Computed values

Y-Cu-Au-Zn compound YCuAu4Zn2 (R-3m) by DFT-r2SCAN => electron occupation of the 4d subshell per yttrium atom 2.2, normalized first moment of the occupied Y 4d projected density of states about E_F -2.61 eV, electron occupation of the 3d subshell per copper atom 9.8, normalized first moment of the occupied Cu 3d projected density of states about E_F -2.63 eV, electron occupation of the 5d subshell per gold atom 9.7, normalized first moment of the occupied Au 5d projected density of states about E_F -4.97 eV
Sc-Zr-Fe compound Sc3ZrFe (Pnma) by DFT-r2SCAN => electron occupation of the 3d subshell per scandium atom 1.9, normalized first moment of the occupied Sc 3d projected density of states about E_F -1.33 eV, electron occupation of the 4d subshell per zirconium atom 3.2, normalized first moment of the occupied Zr 4d projected density of states about E_F -1.35 eV, electron occupation of the 3d subshell per iron atom 7.0, normalized first moment of the occupied Fe 3d projected density of states about E_F -1.55 eV
calcium zirconium platinum germanide (Ca2ZrPt4Ge3) (P-4m2) by DFT-r2SCAN => electron occupation of the 4d subshell per zirconium atom 3.1, normalized first moment of the occupied Zr 4d projected density of states about E_F -2.89 eV, electron occupation of the 5d subshell per platinum atom 9.0, normalized first moment of the occupied Pt 5d projected density of states about E_F -3.98 eV, electron occupation of the 4s subshell per germanium atom 1.5, normalized first moment of the occupied Ge 4s projected density of states about E_F -9.34 eV
alluaudite Na2MnFe2(PO4)3 by r2SCAN+U => electron occupation of the 3d subshell per manganese atom 5.2, Mn 3d-band center vs. VBM (occupied states) -2.83 eV, electron occupation of the 3d subshell per iron atom 5.9, Fe 3d-band center vs. VBM (occupied states) -5.52 eV, electron occupation of the 3p subshell per phosphorus atom 1.0, P 3p-band center vs. VBM (occupied states) -6.81 eV
Nb-Rh-Sn compound NbRh3Sn2 (Imma) by DFT-r2SCAN => electron occupation of the 4d subshell per niobium atom 4.1, normalized first moment of the occupied Nb 4d projected density of states about E_F -2.34 eV, electron occupation of the 4d subshell per rhodium atom 8.4, normalized first moment of the occupied Rh 4d projected density of states about E_F -2.95 eV, electron occupation of the 5s subshell per tin atom 1.3, normalized first moment of the occupied Sn 5s projected density of states about E_F -8.70 eV
C10H10Cl6N2Pt (Ibam) by r2SCAN+rVV10 => electron occupation of the 2p subshell per nitrogen atom 3.3, N 2p-band center vs. VBM (occupied states) -7.06 eV, electron occupation of the 1s subshell per hydrogen atom 0.6, H 1s-band center vs. VBM (occupied states) -6.45 eV, electron occupation of the 5d subshell per platinum atom 8.0, Pt 5d-band center vs. VBM (occupied states) -3.28 eV
Ta-Ir-Ga compound TaIrGa (P-6m2) by DFT-r2SCAN => electron occupation of the 4p subshell per gallium atom 2.4, normalized first moment of the occupied Ga 4p projected density of states about E_F -4.00 eV
C28H32B2N8O2S4U (P-1) by r2SCAN+rVV10 => electron occupation of the 2p subshell per oxygen atom 4.2, O 2p-band center vs. VBM (occupied states) -3.68 eV, electron occupation of the 3p subshell per sulfur atom 4.3, S 3p-band center vs. VBM (occupied states) -2.06 eV
titanium rhodium phosphide (TiRh2P12) (C2/c) by DFT-r2SCAN => electron occupation of the 3d subshell per titanium atom 3.0, normalized first moment of the occupied Ti 3d projected density of states about E_F -2.31 eV, electron occupation of the 4d subshell per rhodium atom 8.1, normalized first moment of the occupied Rh 4d projected density of states about E_F -4.27 eV, electron occupation of the 3p subshell per phosphorus atom 3.4, normalized first moment of the occupied P 3p projected density of states about E_F -5.28 eV
Au-Ga-Bi compound Au2GaBi (C2/m) by DFT-r2SCAN => electron occupation of the 6s subshell per bismuth atom 1.9, normalized first moment of the occupied Bi 6s projected density of states about E_F -10.92 eV, electron occupation of the 6p subshell per bismuth atom 3.1, normalized first moment of the occupied Bi 6p projected density of states about E_F -3.21 eV
PtCOCl2 (P42/m) by r2SCAN+rVV10 => electron occupation of the 5d subshell per platinum atom 8.4, Pt 5d-band center vs. VBM (occupied states) -3.47 eV, electron occupation of the 2p subshell per carbon atom 2.1, C 2p-band center vs. VBM (occupied states) -7.57 eV, electron occupation of the 2p subshell per oxygen atom 4.4, O 2p-band center vs. VBM (occupied states) -7.36 eV
La2MgCSb (P4/mmm) by DFT-r2SCAN => electron occupation of the 5d subshell per lanthanum atom 2.1, electron occupation of the 4f subshell per lanthanum atom 0.2, normalized first moment of the occupied La 4f projected density of states about E_F -1.77 eV, electron occupation of the 2p subshell per carbon atom 3.5, normalized first moment of the occupied C 2p projected density of states about E_F -2.27 eV, electron occupation of the 5s subshell per antimony atom 1.5
C5H4Br13Cu5N (P-1) by r2SCAN+rVV10 => electron occupation of the 2p subshell per nitrogen atom 3.1, N 2p-band center vs. VBM (occupied states) -7.52 eV, electron occupation of the 1s subshell per hydrogen atom 0.6, H 1s-band center vs. VBM (occupied states) -7.19 eV, electron occupation of the 3d subshell per copper atom 9.5, Cu 3d-band center vs. VBM (occupied states) -2.39 eV
Fe-Pd-In compound Fe2Pd8In (C2/m) by DFT-r2SCAN => electron occupation of the 3d subshell per iron atom 6.3, normalized first moment of the occupied Fe 3d projected density of states about E_F -3.96 eV, electron occupation of the 4d subshell per palladium atom 9.3, normalized first moment of the occupied Pd 4d projected density of states about E_F -2.88 eV, electron occupation of the 5s subshell per indium atom 1.1, normalized first moment of the occupied In 5s projected density of states about E_F -6.29 eV
Mg-In-Sn compound Mg4In5Sn2 (P2/m) by DFT-r2SCAN => electron occupation of the 5s subshell per indium atom 1.3, normalized first moment of the occupied In 5s projected density of states about E_F -5.23 eV, electron occupation of the 5p subshell per indium atom 2.3, normalized first moment of the occupied In 5p projected density of states about E_F -3.14 eV, electron occupation of the 5s subshell per tin atom 1.6, normalized first moment of the occupied Sn 5s projected density of states about E_F -7.12 eV
ZnSn2O2(PO4)2 (Fdd2) by DFT-r2SCAN => electron occupation of the 3d subshell per zinc atom 9.9, Zn 3d-band center vs. VBM (occupied states) -4.04 eV, electron occupation of the 5s subshell per tin atom 0.6, Sn 5s-band center vs. VBM (occupied states) -7.24 eV, electron occupation of the 5p subshell per tin atom 0.9, Sn 5p-band center vs. VBM (occupied states) -4.73 eV
Pt9InGa2 (P4/mmm) by DFT-r2SCAN => electron occupation of the 4s subshell per gallium atom 1.3, normalized first moment of the occupied Ga 4s projected density of states about E_F -6.69 eV, electron occupation of the 4p subshell per gallium atom 2.1, normalized first moment of the occupied Ga 4p projected density of states about E_F -4.94 eV
C16H22Cl2N2O6PdS2 (P-1) by r2SCAN+rVV10 => electron occupation of the 3p subshell per chlorine atom 5.5, Cl 3p-band center vs. VBM (occupied states) -1.65 eV
Sc2PTe (R3m) by DFT-r2SCAN => electron occupation of the 3d subshell per scandium atom 1.9, normalized first moment of the occupied Sc 3d projected density of states about E_F -2.64 eV, electron occupation of the 3p subshell per phosphorus atom 4.1, normalized first moment of the occupied P 3p projected density of states about E_F -3.35 eV, electron occupation of the 5s subshell per tellurium atom 1.7, normalized first moment of the occupied Te 5s projected density of states about E_F -11.97 eV
Zn-In-Sn compound ZnIn4Sn (P21/c) by DFT-r2SCAN => electron occupation of the 5s subshell per tin atom 1.4, normalized first moment of the occupied Sn 5s projected density of states about E_F -6.89 eV, electron occupation of the 5p subshell per tin atom 2.5, normalized first moment of the occupied Sn 5p projected density of states about E_F -2.92 eV
ZnNiTiO(PO4)2 (Pnma) by r2SCAN+U => electron occupation of the 3p subshell per phosphorus atom 1.0, P 3p-band center vs. VBM (occupied states) -5.57 eV, electron occupation of the 2p subshell per oxygen atom 5.0, O 2p-band center vs. VBM (occupied states) -3.22 eV
CoTe2 (Pa-3) by DFT-r2SCAN => electron occupation of the 3d subshell per cobalt atom 7.9, normalized first moment of the occupied Co 3d projected density of states about E_F -1.92 eV, electron occupation of the 5s subshell per tellurium atom 1.9, normalized first moment of the occupied Te 5s projected density of states about E_F -12.04 eV, electron occupation of the 5p subshell per tellurium atom 4.2, normalized first moment of the occupied Te 5p projected density of states about E_F -3.92 eV
potassium trichlorocuprate(I) (K2CuCl3) (Pnma) by r2SCAN+rVV10 => electron occupation of the 3p subshell per potassium atom 6.0, K 3p-band center vs. VBM (occupied states) -13.48 eV, electron occupation of the 3d subshell per copper atom 9.9, Cu 3d-band center vs. VBM (occupied states) -0.59 eV, electron occupation of the 3p subshell per chlorine atom 5.7, Cl 3p-band center vs. VBM (occupied states) -3.70 eV
yttrium iridium copper silicide (Y2Ir3CuSi4) (P-4m2) by DFT-r2SCAN => electron occupation of the 4d subshell per yttrium atom 2.1, normalized first moment of the occupied Y 4d projected density of states about E_F -2.87 eV, electron occupation of the 5d subshell per iridium atom 8.2, normalized first moment of the occupied Ir 5d projected density of states about E_F -3.43 eV, electron occupation of the 3d subshell per copper atom 9.7, normalized first moment of the occupied Cu 3d projected density of states about E_F -3.68 eV